Calculated properties

K5OIBr2 (Immm) by r2SCAN+rVV10 → electron density of states mass 0.39 m_e, effective density of conduction states at 300 K 6.1e+18 per cm³, distance to the next conduction band 1.37 eV, hole mass 2.0 m_e, hole density of states mass 6.6 m_e, effective density of valence states at 300 K 4.3e+20 per cm³
FeTiSi (#38) by DFT (r2SCAN) → nearest neighbours (Fe–Si) 2.33 Å, nearest neighbours (Ti–Si) 2.56 Å
Co7(HPO4)4(PO4)2 (P-1) by r2SCAN+U → formation energy -1.96 eV/atom
Al2PtSc (#63) by DFT (r2SCAN) → volume 17.3 Å³/atom
Ga4Rh2Ru (#139) by DFT (r2SCAN) → resistivity times mean free path along worst axis 17.9 ×10⁻¹⁶ Ω m²
Ga2PdBr4Cl4 (#12) by r2SCAN+rVV10 shifted to the HSE06 gap → onset of direct absorption at 1 per μm 2.94 eV, computed onset above band gap 0.05 eV, onset of direct absorption at 10 per μm 3.83 eV, direct absorption at 589 nm 0.00 per μm, efficiency of an ideal solar cell 0.5 μm thick by direct absorption 3.2 %
PtCOCl2 (#84) by r2SCAN+rVV10 → formation energy -0.68 eV/atom
GaPd6Sr2P (#166) by DFT (r2SCAN) → electrons per atom (filled shells, Pd 4d) 9.4, band centre from the Fermi level (filled shells, Pd 4d) -2.79 eV, electrons per atom (filled shells, Ga 4s) 1.2, band centre from the Fermi level (filled shells, Ga 4s) -6.92 eV, electrons per atom (filled shells, Ga 4p) 2.4, band centre from the Fermi level (filled shells, Ga 4p) -2.62 eV
Ir5Sc3B2 (#127) by DFT (r2SCAN) → interband ε2 (0.5 eV) 11, interband ε2 (0.75 eV) 13, interband ε2 (1 eV) 22, interband ε2 (1.25 eV) 42, interband ε2 (1.5 eV) 37, interband ε2 (2 eV) 25
SnIn2Ag6 (#2) by DFT (r2SCAN) → field gradient Vzz (Sn) 5.26 ×10²¹ V/m², field gradient's asymmetry (Sn) 0.32
WV3 (#225) by DFT (r2SCAN) → mean Bader charge (V) 0.49 e, mean Bader charge (W) -1.48 e
NbTaSr2O6 (#225) by DFT (r2SCAN) → reflectance (450 nm) 8 %, reflectance (550 nm) 9 %, reflectance (633 nm) 59 %, reflectance (650 nm) 65 %